Calculated properties

Bi₂Mo₃O₁₂ [C2/c, No. 15]
functional: r2SCAN meta-GGA
V_zz at the Bi nucleus: 8.09 ×10²¹ V/m²
asymmetry parameter η of the Bi EFG tensor: 0.40
Bi quadrupolar coupling constant C_Q (absolute value): 82.5 MHz
highest ν_NQR(Bi): 13.6 MHz